{"compound": "YCuMgSeS2", "space_group": "Cmcm", "method": "DFT-HSE06", "E_form [eV/atom]": -1.5}
{"compound": "TiFeAlC", "space_group": "P4/nmm", "method": "DFT-r2SCAN", "E_form [eV/atom]": -0.5}
{"compound": "W4MnB5", "space_group": "Cmcm", "method": "DFT-r2SCAN", "E_form [eV/atom]": -0.4}
{"compound": "RbMn2PTe", "space_group": "I4mm", "method": "DFT-PBEsol", "E_form [eV/atom]": -0.4}